- Fe6Ge2Si (P-62m, no. 189): DFT (r2SCAN) total magnetic moment per atom 1.46 μB per atom
- GaAlSb2 (I-42d, no. 122), temperature: 300: Boltzmann equation in r2SCAN+rVV10 direction-averaged lattice thermal conductivity κ_L at 300 K from dispersion-corrected r2SCAN 42.11 W/mK, worst-direction phonon thermal conductivity k_ph at 300 K (Boltzmann transport, r2SCAN) 40.07 W/mK, lattice thermal conductivity anisotropy ratio κ_max/κ_min at 300 K (BTE, r2SCAN) 1.08, mean fractional phonon linewidth at T = 300 K from r²SCAN Boltzmann transport calculations 0.43 %, relative coherence contribution to the lattice thermal conductivity at 300 K (BTE, r2SCAN) 0.36 %